Simulation summary

fluorite-type CoSi2, dilute limit of W doping | r2SCAN (remark: it replaces Si) | heat of solution ΔH_sol at the solubility limit: 1.19 eV | relaxation volume ΔV_rel: 6.4 Å³ per solute atom
Y2C electride (R-3m), dilute Ir solute | r2SCAN+rVV10 (remark: it replaces C) | heat of solution ΔH_sol at the solubility limit: 1.66 eV | relaxation volume ΔV_rel: 14.1 Å³ per solute atom
LaNiBN (P4/nmm, No. 129), dilute limit of Pd doping | r2SCAN (remark: it replaces Ni) | heat of solution ΔH_sol at the solubility limit: 0.47 eV | relaxation volume ΔV_rel: 5.5 Å³ per solute atom
δ-WN, dilute limit of P doping | r2SCAN (remark: it replaces N) | heat of solution ΔH_sol at the solubility limit: 1.01 eV | relaxation volume ΔV_rel: 9.5 Å³ per solute atom
TiTaC2 (P4/mmm, No. 123), dilute O-on-C substitution | r2SCAN | heat of solution ΔH_sol at the solubility limit: 0.13 eV | relaxation volume ΔV_rel: 0.4 Å³ per solute atom
Zr6RhTe2 (P-62m), dilute Cu solute | r2SCAN (remark: it replaces Rh) | heat of solution ΔH_sol at the solubility limit: -0.02 eV | relaxation volume ΔV_rel: -1.9 Å³ per solute atom
delta-TiN, dilute limit of Si doping | r2SCAN (remark: it replaces Ti) | heat of solution ΔH_sol at the solubility limit: 2.22 eV | relaxation volume ΔV_rel: -2.8 Å³ per solute atom
WC-type TaN, dilute limit of W doping | r2SCAN (remark: it replaces Ta) | heat of solution ΔH_sol at the solubility limit: 0.27 eV | relaxation volume ΔV_rel: -1.6 Å³ per solute atom
WC-type MoN (P-6m2), dilute Sn solute | r2SCAN (remark: it replaces Mo) | heat of solution ΔH_sol at the solubility limit: 3.45 eV | relaxation volume ΔV_rel: 7.1 Å³ per solute atom
ZrRhSn (P-62c, No. 190), dilute limit of As doping | r2SCAN (remark: it replaces Sn) | heat of solution ΔH_sol at the solubility limit: 0.98 eV | relaxation volume ΔV_rel: -6.1 Å³ per solute atom
C49-TiSi2, dilute limit of In doping | r2SCAN (remark: it replaces Si) | heat of solution ΔH_sol at the solubility limit: 1.15 eV | relaxation volume ΔV_rel: 9.6 Å³ per solute atom
La3TiBi5 (P63/mcm), dilute Fe solute | r2SCAN+rVV10 (remark: it replaces Ti) | heat of solution ΔH_sol at the solubility limit: 1.22 eV | relaxation volume ΔV_rel: -0.1 Å³ per solute atom | impurity magnetic moment: 3.3 μ_B
Hf5Te4 (I4/m, No. 87), dilute limit of Cr doping | r2SCAN (remark: it replaces Hf) | heat of solution ΔH_sol at the solubility limit: 1.09 eV | relaxation volume ΔV_rel: -0.4 Å³ per solute atom | impurity magnetic moment: 3.6 μ_B
1T-VSe2, dilute limit of Cr doping | r2SCAN+rVV10 (remark: it replaces V) | heat of solution ΔH_sol at the solubility limit: 0.10 eV | relaxation volume ΔV_rel: -2.8 Å³ per solute atom | impurity magnetic moment: -2.6 μ_B
Ni7PdSi8 (P-1, No. 2), dilute limit of Fe doping | r2SCAN (remark: it replaces Pd) | heat of solution ΔH_sol at the solubility limit: 0.04 eV | relaxation volume ΔV_rel: -6.8 Å³ per solute atom
Ni2HfSb (P63/mmc, No. 194), dilute limit of Sr doping | r2SCAN (remark: it replaces Hf) | heat of solution ΔH_sol at the solubility limit: 1.89 eV | relaxation volume ΔV_rel: 12.4 Å³ per solute atom